* otherwise H-terminated Si(110), band of the antisymmetric C-H stretch of CH3 bonded to Si (2 modes per cell) at the reacting site after the step SiH3CH3(g) → SiH3* + CH3* (at two bonded surface atoms (bare Si and bare Si)), A_cell = 1.3 nm²: r2SCAN+rVV10 (remark: the product may have lower forms) average bond length for the stretching mode 1.092 Å, axial component of the bond's Cartesian interatomic force constant 30.4 eV/Å²
* (101)-oriented alpha-cristobalite SiO2 with 4.9 Q3 Si-OH surface sites per nm², band of the O-H stretch of OH bonded to Hf (the 2nd highest in wavenumber of 3 such; one mode per cell) at the reacting site before the step Hf-O-H* + Hf(NMe2)4 → Hf-O-Hf(NMe2)3* + HNMe2 (earlier: HfCl4 binds at O-H and loses Cl as HCl, then H2O replaces the grafted group's Cl with OH, releasing HCl (three times)), A_cell = 1.6 nm²: r2SCAN+rVV10 average bond length for the stretching mode 0.959 Å, axial component of the bond's Cartesian interatomic force constant 51.2 eV/Å²
* β-Si3N4(10-10) with NH2 and NH coverages of 4.5 and 4.5 nm⁻², band of the symmetric N-H stretch of hydrogen-bonded NH2 bonded to Si (2 modes per cell) at the reacting site before the step N-H* + SiMe3(NMe2) → N-SiMe3* + HNMe2, A_cell = 1.3 nm²: rev-vdW-DF2 average bond length for the stretching mode 1.027 Å
* amorphous HfO2 slab bearing 6.7 OH per square nanometer of surface, band of the O-H stretch of hydrogen-bonded OH bonded to two Hf (the lower in wavenumber of 2 such; one mode per cell) at the reacting site after the step O-H* + MoO2Cl2 → O-MoO2Cl* + HCl, A_cell = 1.2 nm²: rev-vdW-DF2 (remark: one small patch, and a learned potential made the glass; the product may have lower forms) average bond length for the stretching mode 0.984 Å
* bare Ru(0001), band of the C-H stretch of CH3 bonded to N (the 6th highest in wavenumber of 7 such; 4 modes per cell) at the reacting site after the step Ta(NMe2)5 → Ta(NMe2)4* + NMe2*, 1.0 nm² cell: r2SCAN+rVV10 (remark: the product may have lower forms) average bond length for the stretching mode 1.111 Å, axial component of the bond's Cartesian interatomic force constant 24.7 eV/Å²
* amorphous InGaZnO4 slab bearing 6.9 OH per square nanometer of surface, band of the antisymmetric C-H stretch of CH3 bonded to Si (4 modes per cell) at the reacting site before the step O-H* + O-SiMe2(NMe2)* → (O)2SiMe2* + HNMe2 (earlier: SiMe2(NMe2)2 binds at O-H and loses NMe2 as HNMe2), A_cell = 1.2 nm²: rev-vdW-DF2 (remark: one small patch, and a learned potential made the glass) average bond length for the stretching mode 1.103 Å